First-principles data

We ran DFT (r2SCAN) on ScZrS [P4/nmm] and found that its principal EFG component Vzz at the Sc site is -2.44 ×10²¹ V/m², its EFG asymmetry parameter η at the Sc site is 0.00, its abs(CQ) for Sc is 13.0 MHz, its highest-frequency Sc NQR line is 2.79 MHz, its principal EFG component Vzz at the Zr site is -4.75 ×10²¹ V/m² and its EFG asymmetry parameter η at the Zr site is 0.00.

When NiCo₃Te₈ [R3̄m] is calculated with r²SCAN+rVV10, the principal EFG component Vzz at the Ni site is 1.25 ×10²¹ V/m², the EFG asymmetry parameter η at the Ni site is 0.00, the abs(CQ) for Ni is 4.89 MHz, the highest-frequency Ni NQR line is 2.44 MHz, the principal EFG component Vzz at the Co site is 1.67 ×10²¹ V/m² and the EFG asymmetry parameter η at the Co site is 0.14.